Calculated properties

* ZrTaN3 (Pnma): PET-OMAD-S (machine-learned potential) average volume per atom 11 Å3/atom
* hexagonal VNiP (P-62m), Fe_Ni defect, 1 in 9: LDA (remark: doubtful: it includes the strain energy of another functional's geometry) ΔE_sub -0.1 eV
* NiAgAl2 (P4/mmm), Co substituting for Ni, 1 in 8: PBEsol (remark: doubtful) DOS near EF (about ±0.4 eV) 0.311 states/eV per atom
* tetragonal W2Al5(100) surface (P4/mbm), 18.2 Å film: HISS computed E_gap 0.0 eV
* monoclinic LaY2Ni4Zn2(010) surface (C2/m), 4.1 Å film: vdW-DF3-opt1 (remark: doubtful: it includes the strain energy of another functional's geometry) surface energy σ 1.5 J m⁻²
* cubic ordered RuPdSb0.25As0.75 (P-43m): r2SCAN bulk modulus B0 182 GPa
* hexagonal Y3PtIn5 (P-62m): PET-OMat-S (machine-learned potential) bulk modulus B0 68 GPa
* tetragonal Ti4IrCo(101) surface (P4/mmm), 11.5 Å film: r2SCAN+rVV10 net magnetic moment μ 0.2 Bohr magnetons per atom
* monoclinic VSn2TaTe2Se6 (Pm): r2SCAN+D3(BJ) E_form -0.5 eV atom⁻¹
* Cs2PbCl2At2 (I4/mmm): HSE06 average volume per atom 47 Å3/atom
* rhombohedral Ba2PdSe (R-3m), neutral V_Pd defect, 28-atom cell: PBEsol (remark: doubtful: the moment doesn't fit the electron count, so bands are partly filled on this k-mesh) M_tot per cell 1 μ_B, largest atomic spin magnetic moment 0.013 μ_B
* tetragonal Ag2InSnTe4 (I-42m), Ti_Sn defect, 1 in 4: PBEsol ΔE_sub -0.7 eV
* GaAlAs2 (P3m1), neutral As vacancy (site 5 of 6), 48-atom cell: PBEsol+D3(BJ) (remark: doubtful: the moment doesn't fit the electron count, so bands are partly filled on this k-mesh) M_tot per cell 0.556 μ_B, largest atomic spin magnetic moment 0.035 μ_B
* monoclinic Pb3S2Se(010) surface (P21/m), 8.4 Å film: PBEsol computed lowest direct band-gap energy E_dir 1.229 eV
* rhombohedral PdNiF2(11-20) surface (R-3m), 8.6 Å film: r2SCAN workfunction 4.1 eV
* rhombohedral ordered GaP0.75As0.25 (R3m), Si_Ga defect (site 6 of 8), 1 in 24: HSE06 computed energy gap between occupied and unoccupied states 0.000 eV
* tetragonal Ru4Pt3(110) surface (I4/mmm), 9.5 Å film: r2SCAN surface energy σ 2.8 J m⁻²
* Sc5PtPd2 (Fmmm), neutral Pd-on-Pt antisite, 32-atom cell: PBEsol (remark: doubtful: it relaxed to a cell whose proportions differ from the given one's by over 8%) DOS near EF (about ±0.4 eV) 1.160 states/eV per atom
* orthorhombic BeZn2Te3(100) surface (Imm2), 10.4 Å film: SevenNet-0 (machine-learned potential) surface energy σ 0.3 J m⁻²
* Ba3Ga3Si2NbO14 (P321), H substituting for O (site 1 of 3), 2.38% H: r2SCAN unit cell dimension a 8.530 angstrom, c-axis length 5.225 angstrom, mean separation between the doped site and its nearest neighbour (NN) 1.517 angstrom, lattice volume change on a per-atom basis 0.316 %
* Ba2MgSeO6 (Fm-3m), (110) surface, 11.2 Å film: LDA EA 4.7 eV
* rhombohedral MgSc2GeO6 (R3), Y_Sc defect (site 1 of 2), 1 in 14: evGW0@PBEsol computed maximum gap around the Fermi energy 6.816 eV, computed energy gap between occupied and unoccupied states 6.816 eV
* willemite-II Si3N4 (I-43d), neutral N vacancy, 28-atom cell: r2SCAN+D3(BJ) M_tot per cell 1 μ_B, largest atomic spin magnetic moment 0.111 μ_B
* orthorhombic ordered Hg0.25Mg0.75Te (Pmm2): PBEsol D_calc 4.842 g cm⁻³, mean nearest-neighbour distance 2.789 angstrom, unit cell dimension a 4.579 angstrom, unit cell dimension b 9.124 angstrom, c-axis length 6.434 angstrom, average distance from Mg to its 4 nearest neighbors 2.786 angstrom